Calculated properties

[hybrid DFT (HSE06)] AuGa₅Te₈ (P-42m, #111), Bi dopant on a Te site (Bi_Te) (next to 1 Au and 2 Ga), 6.25% Bi: calculated energy gap between occupied and unoccupied states = 0.000 eV
[DFT (PBEsol)] Hf4CuP (P4/mcc): heat of formation = -0.6 eV atom⁻¹